First-principles data

HSE06 hybrid DFT predicts that the (10-11) surface plane of Fe3AlGe [#166] (16.8 Å slab) has a net magnetic moment of 1.5 μB/atom. vdW-DF-C09 predicts that a (110) thin film of Co2AlSi (slab thickness of about 8 Å, indexed in the ordered cell, Al atoms nearest the surface replaced with In) (remark: doubtful: the smearing may have much effect on the result) has a net magnetic moment of 0.1 μB/atom. HSE06 hybrid DFT gives the (11-20) surface plane of MnPdS2 [#166] (7.8 Å slab) (remark: doubtful: the cells may be in different spin or electronic states, so their differences needn't come from the stated change) a net magnetic moment of 0.9 μB/atom. DFT (PBEsol) gives a (001) thin film of ordered LaP0.8As0.2 (t_film ≈ 11 Å, surface ∥ parent {110}_cubic, outermost La → Nd) a net magnetic moment of 0.6 μB/atom.